structurally reorganized variant of NH2- and NH-bearing amorphous Si3N4, one impact of a neutral 50 eV Ar atom, incident at 55° from the normal, on a line that passes 1.34 Å from H 2.4 Å below the top and 1.36 Å from N 3.0 Å below the top, slab at 0 K, at the moment of the greatest force on the projectile by r2SCAN+rVV10 on r2SCAN geometries (remark: not checked against measurements; one trajectory, not a mean; a learned potential made the glass) → PE vs. resting slab + distant projectile 22.11 eV
(100)-oriented Si slab with a 2×1 reconstruction and every dimer atom singly terminated by F, one impact of a neutral 25 eV Cl atom, incident along the normal, aimed at a point 0.1 Å from the highest Si atom, on a line that passes 0.59 Å from F 1.5 Å above the top and 0.10 Å from Si at the top, slab at 0 K, at the moment of the greatest force on the projectile by PBEsol on r2SCAN geometries (remark: not checked against measurements; one trajectory, not a mean) → PE vs. resting slab + distant projectile 7.37 eV